Computed values

At the r2SCAN ΔSCF on r2SCAN+rVV10 geometries level, a Fe atom (in C5H5FeO3; bonded to 3 C, and to 2 O of the surface) of the adsorbed product of the step O-Fe(C5H5)* + O3 → O-Fe(C5H5O3)* (earlier: FeCp2 binds at O-H and loses Cp as CpH) on (101) face of alpha-cristobalite SiO2 carrying 4.9 hydroxyls per square nanometre as single silanols (surface coverage 0.61 nm⁻²) (remark: not checked against measurements; the product may have lower forms; less sure, as electrons probably drifted into a level that the hole pulls down; about the mean of a spin-split line; less sure for a transition metal in a compound) shows a core-level Fe 2p3/2 binding-energy shift (relative to Fe bonded to 10 C in gaseous FeCp2) of 0.94 eV and a final-state (screening) part of the Fe 2p3/2 shift (relative to Fe bonded to 10 C in gaseous FeCp2) of -0.09 eV.